| formula | space group | case | theory | remark | result |
|---|---|---|---|---|---|
| HfO2 | Pca2_1, orthorhombic | Hf-site Ti complexed with Hf-site Zr (TiHf–ZrHf), charge +1, spin 1/2, about C1 symmetry, nucleus: Ti with 7 O at 1.88 to 2.27 Å, part of the defect, 2.15 Å from the atom with the most spin | PBEsol on HSE06 geometries | a lower, rearranged state exists; the electron may be partly the host's own | Voronoi spin population of the atom -0.022 electrons |
| zinc-blende GaAs | - | Ga-site Sn complexed with an As vacancy (SnGa–VAs), charge +1, spin 1/2, about Cs symmetry, nucleus: Ga with 4 As at 2.45 to 2.46 Å, 4.13 Å from the atom with the most spin, mean of 2 alike | r2SCAN on HSE06 geometries | this charge is never the stable one | Voronoi spin population of the atom 0.025 electrons |
| β-Si3N4 | - | Si-on-N antisite defect complexed with Si-site Ti (SiN–TiSi), charge +2, spin 3/2, on the N site with 3 Si at a mean 1.74 Å, about Cs symmetry, nucleus: Si with 4 N at 1.73 to 1.74 Å, 4.85 Å from the atom with the most spin, mean of 2 alike | hybrid DFT (HSE06) | the ground state is unsure | Voronoi spin population of the atom 0.008 electrons; PAW-sphere s spin population of the atom 0.002 electrons; site-projected net spin of p character (PAW sphere) 0.004 electrons; d-projected spin magnetization within the atom's PAW sphere 0.001 electrons |
| InGaZnO4 | P2/m | W on Ga's site, Ga and Zn ordered in rows, charge +1, spin 1, about Cs symmetry, nucleus: W with 5 O at 1.88 to 2.14 Å, part of the defect and with the most spin | hybrid DFT (HSE06) | - | Voronoi spin population of the atom 1.485 electrons; PAW-sphere s spin population of the atom 0.087 electrons; site-projected net spin of p character (PAW sphere) 0.003 electrons; d-projected spin magnetization within the atom's PAW sphere 1.426 electrons; f component of the site's PAW-sphere spin magnetisation 0.001 electrons |
| monoclinic ZrO2 | P2_1/c, monoclinic | O-site F complexed with Zr-site Ti (FO–TiZr), charge 0, spin 1/2, on the O site with 3 Zr at a mean 2.09 Å, about C1 symmetry, nucleus: Zr with 7 O at 2.06 to 2.29 Å, 3.38 Å from the atom with the most spin | DD-PBE0 on HSE06 geometries | - | Voronoi spin population of the atom 0.004 electrons |
| diamond cubic Si | - | substitutional Bi complexed with a Si interstitial (Bi_Si–Si_i), charge 0, spin 1/2, about Cs symmetry, nucleus: Bi with 5 Si at 2.53 to 3.06 Å, part of the defect and with the most spin | PBEsol on HSE06 geometries | - | Voronoi spin population of the atom 0.297 electrons |
| hexagonal La2O3 | P-3m1, trigonal | O-site F complexed with a La vacancy (FO–VLa), charge -3, spin 1/2, on the O site with 4 La at a mean 2.39 Å, about Cs symmetry, nucleus: La with 7 O at 2.33 to 2.70 Å, 3.87 Å from the atom with the most spin, mean of 2 alike | PBEsol on HSE06 geometries | - | Voronoi spin population of the atom 0.008 electrons |
| ordered Hf0.5Zr0.5O2 | Pc, monoclinic | Hf-site W (WHf), polar orthorhombic phase, Hf and Zr in alternate (001) planes, charge 0, spin 1, about C1 symmetry, nucleus: Hf with 7 O at 2.03 to 2.26 Å, 3.5 Å from the atom with the most spin | hybrid DFT (HSE06) | - | Voronoi spin population of the atom 0.003 electrons; d-projected spin magnetization within the atom's PAW sphere 0.003 electrons |